- VW2N3 (Amm2): PET-OMat-S (machine-learned potential) shear modulus (Hill average) 175.7 GPa, Young's modulus (Hill average) 453.4 GPa, Poisson's ratio (Hill average) 0.291, longitudinal speed of sound in a polycrystal 6.775 km/s, transverse speed of sound in a polycrystal 3.680 km/s, elastic Debye temperature 570.7 K
- Ti4NbTaHf2O16 (Imm2, No. 44): MACE-MPA-0 (machine-learned potential) shear modulus (Hill average) 82.18 GPa, Young's modulus (Hill average) 214.1 GPa, highest zone-centre vibration of the computed cell 726.6 cm⁻¹, energy of mixing from HfNbTi2O8 and HfTaTi2O8 in the Cmm2 structure -0.548 meV/atom, Poisson's ratio (Hill average) 0.303, longitudinal speed of sound in a polycrystal 6.737 km/s
- Al2In2AuCo (R-3m, No. 166): PET-OMat-S (machine-learned potential) shear modulus (Hill average) 32.26 GPa, Young's modulus (Hill average) 84.04 GPa, elastic constant C11 116.7 GPa, elastic constant C12 44.89 GPa, elastic constant C13 56.09 GPa, elastic constant C33 92.77 GPa
- Ga2InScO6 (R3, No. 146): MACE-MPA-0 (machine-learned potential) shear modulus (Hill average) 70.41 GPa, Young's modulus (Hill average) 184.1 GPa, elastic constant C11 291.7 GPa, elastic constant C12 142.6 GPa, elastic constant C13 92.34 GPa, elastic constant C33 223.9 GPa
- SnGeSi6O16 (C2/m, No. 12): rigid-ion Morse (force field) shear modulus (Hill average) 112.4 GPa, Young's modulus (Hill average) 298.1 GPa, highest zone-centre vibration of the computed cell 1007 cm⁻¹, energy of mixing from GeSi3O8 and SnSi3O8 in the P2/m structure 4.107 meV/atom
- CdZnLi2P2 (P-4m2, No. 115): PET-OMat-S (machine-learned potential) shear modulus (Hill average) 43.16 GPa, Young's modulus (Hill average) 103.0 GPa, elastic constant C11 115.3 GPa, elastic constant C12 23.15 GPa, elastic constant C13 29.44 GPa, elastic constant C33 108.4 GPa
- In2TeSe (R3m, No. 160): PET-MAD-S 1.6+D3(BJ) (machine-learned potential) shear modulus (Hill average) 14.37 GPa, Young's modulus (Hill average) 36.58 GPa, elastic constant C11 61.86 GPa, elastic constant C12 19.98 GPa, elastic constant C13 12.55 GPa, elastic constant C33 37.22 GPa
- Pd2CoCuIn8 (P422): PET-OMat-S (machine-learned potential) shear modulus (Hill average) 17.15 GPa, Young's modulus (Hill average) 47.48 GPa, highest zone-centre vibration of the computed cell 193.3 cm⁻¹, Poisson's ratio (Hill average) 0.384, longitudinal speed of sound in a polycrystal 3.275 km/s, transverse speed of sound in a polycrystal 1.420 km/s
- Sn2GeSiO8 (Pm, No. 6): SevenNet-0 (machine-learned potential) shear modulus (Hill average) 102.6 GPa, Young's modulus (Hill average) 265.1 GPa
- W6C5 (C2/m, No. 12): MACE-MPA-0 (machine-learned potential) shear modulus (Hill average) 97.04 GPa, Young's modulus (Hill average) 247.8 GPa, Poisson's ratio (Hill average) 0.277, longitudinal speed of sound in a polycrystal 4.483 km/s, transverse speed of sound in a polycrystal 2.491 km/s, elastic Debye temperature 368.9 K
- Al6SbAs4P (Cm): r²SCAN shear modulus (Hill average) 42.39 GPa, Young's modulus (Hill average) 106.7 GPa, highest zone-centre vibration of the computed cell 404.0 cm⁻¹, Poisson's ratio (Hill average) 0.259, Vickers hardness (empirical estimate) 6.401 GPa, longitudinal speed of sound in a polycrystal 5.996 km/s
- SnGe3Si8 (C2): PET-OMAD-S (machine-learned potential) shear modulus (Hill average) 43.62 GPa, Young's modulus (Hill average) 110.0 GPa, highest zone-centre vibration of the computed cell 465.4 cm⁻¹, energy of mixing from GeSi2 and SnSi2 in the I-4m2 structure 8.615 meV/atom, Poisson's ratio (Hill average) 0.261, Vickers hardness (empirical estimate) 6.587 GPa
- Y3CdGaS7 (P63): PET-MAD-S 1.6 (machine-learned potential) shear modulus (Hill average) 33.91 GPa, Young's modulus (Hill average) 84.80 GPa, elastic constant C11 96.46 GPa, elastic constant C12 29.77 GPa, elastic constant C13 39.32 GPa, elastic constant C33 100.8 GPa
- Ga2Li2Se3S (Cm, No. 8): GGA-PBEsol (remark: doubtful) shear modulus (Hill average) 13.13 GPa, Young's modulus (Hill average) 35.46 GPa, Poisson's ratio (Hill average) 0.350, longitudinal speed of sound in a polycrystal 3.798 km/s, transverse speed of sound in a polycrystal 1.824 km/s, elastic Debye temperature 217.2 K
- Zn2Cd4Se3Te3 (Cm, No. 8): PET-MAD-S 1.6 (machine-learned potential) shear modulus (Hill average) 16.69 GPa, Young's modulus (Hill average) 44.56 GPa
- V2Hf2CN3 (C2/m, No. 12): PET-MAD-S 1.6 (machine-learned potential) shear modulus (Hill average) 136.8 GPa, Young's modulus (Hill average) 351.1 GPa, Poisson's ratio (Hill average) 0.284, longitudinal speed of sound in a polycrystal 6.639 km/s, transverse speed of sound in a polycrystal 3.649 km/s, elastic Debye temperature 555.4 K
- AlGaIn2O6 (R3, No. 146): SevenNet-l3i5 (machine-learned potential) shear modulus (Hill average) 77.76 GPa, Young's modulus (Hill average) 201.1 GPa, elastic constant C11 317.4 GPa, elastic constant C12 143.8 GPa, elastic constant C13 86.23 GPa, elastic constant C33 228.6 GPa
- In4Al4P4SbAs3 (R3m): PET-MAD-S 1.6 (machine-learned potential) shear modulus (Hill average) 31.98 GPa, Young's modulus (Hill average) 82.21 GPa, elastic constant C11 113.8 GPa, elastic constant C12 43.11 GPa, elastic constant C13 34.79 GPa, elastic constant C33 121.2 GPa
- GaInCdSe4 (I-4, No. 82): MACE-MPA-0+D3(BJ) (machine-learned potential) shear modulus (Hill average) 18.22 GPa, Young's modulus (Hill average) 47.03 GPa, elastic constant C11 51.52 GPa, elastic constant C12 29.94 GPa, elastic constant C13 30.28 GPa, elastic constant C33 52.49 GPa
- LaAgF4 (R-3m): PBEsol+D3(BJ) shear modulus (Hill average) 23.16 GPa, Young's modulus (Hill average) 62.69 GPa, elastic constant C11 137.2 GPa, elastic constant C12 64.98 GPa, elastic constant C13 52.60 GPa
- Co2NiGe2 (P3m1, No. 156): PET-OMat-S (machine-learned potential) shear modulus (Hill average) 60.01 GPa, Young's modulus (Hill average) 160.7 GPa, elastic constant C11 260.1 GPa, elastic constant C12 155.1 GPa, elastic constant C13 88.54 GPa, elastic constant C33 313.8 GPa
- MgCdSeS (Cm): PET-OMAD-S (machine-learned potential) shear modulus (Hill average) 15.10 GPa, Young's modulus (Hill average) 41.32 GPa, highest zone-centre vibration of the computed cell 317.8 cm⁻¹, energy of mixing from MgCdS2 and MgCdSe2 in the P3m1 structure 5.975 meV/atom, Poisson's ratio (Hill average) 0.368, longitudinal speed of sound in a polycrystal 4.223 km/s
- Y2SeTe2 (Amm2, No. 38): LDA shear modulus (Hill average) 13.93 GPa, Young's modulus (Hill average) 38.34 GPa, Poisson's ratio (Hill average) 0.376, longitudinal speed of sound in a polycrystal 3.728 km/s, transverse speed of sound in a polycrystal 1.660 km/s, elastic Debye temperature 172.8 K
- IrCo2 (P-3m1): MACE-MPA-0 (machine-learned potential) shear modulus (Hill average) 137.0 GPa, Young's modulus (Hill average) 349.2 GPa, elastic constant C11 492.5 GPa, elastic constant C12 178.5 GPa, elastic constant C13 135.7 GPa, elastic constant C33 444.9 GPa
- RuGe (Pm-3m, No. 221): PET-OMAD-S (machine-learned potential) shear modulus (Hill average) 84.87 GPa, Young's modulus (Hill average) 225.3 GPa, elastic constant C11 378.2 GPa, elastic constant C12 136.8 GPa, elastic constant C44 66.84 GPa, Poisson's ratio (Hill average) 0.327
- MgHg2ZnTe4 (I-4): PET-OMat-S (machine-learned potential) shear modulus (Hill average) 15.01 GPa, Young's modulus (Hill average) 39.48 GPa, elastic constant C11 46.80 GPa, elastic constant C12 29.52 GPa, elastic constant C13 29.68 GPa, elastic constant C33 48.44 GPa
- Zr4C3N (Pm-3m, No. 221): r²SCAN shear modulus (Hill average) 184.5 GPa, Young's modulus (Hill average) 440.8 GPa, energy of mixing from ZrN and ZrC in the Fm-3m structure -45.90 meV/atom
- CaHfSi2 (Amm2): MACE-MPA-0 (machine-learned potential) shear modulus (Hill average) 62.10 GPa, Young's modulus (Hill average) 153.0 GPa, Poisson's ratio (Hill average) 0.232, longitudinal speed of sound in a polycrystal 5.495 km/s, transverse speed of sound in a polycrystal 3.245 km/s, elastic Debye temperature 398.8 K
- ZrGeSi4N8 (Pm, No. 6): GFN1-xTB (tight binding) shear modulus (Hill average) 48.84 GPa, Young's modulus (Hill average) 129.8 GPa, highest zone-centre vibration of the computed cell 996.5 cm⁻¹, Poisson's ratio (Hill average) 0.329, longitudinal speed of sound in a polycrystal 7.050 km/s, transverse speed of sound in a polycrystal 3.562 km/s
- Al3InAs4 (P-43m): GGA-PBEsol shear modulus (Hill average) 35.50 GPa, Young's modulus (Hill average) 90.71 GPa, energy of mixing from InAs and AlAs in the F-43m structure 8.759 meV/atom, Poisson's ratio (Hill average) 0.278, Vickers hardness (empirical estimate) 5.361 GPa, longitudinal speed of sound in a polycrystal 5.199 km/s
- Cu3In2AlO6 (C2/m): GGA-PBE shear modulus (Hill average) 47.93 GPa, Young's modulus (Hill average) 128.5 GPa
- SnSi5 (C2/m, No. 12): LDA shear modulus (Hill average) 50.99 GPa, Young's modulus (Hill average) 126.9 GPa, Poisson's ratio (Hill average) 0.245, Vickers hardness (empirical estimate) 7.699 GPa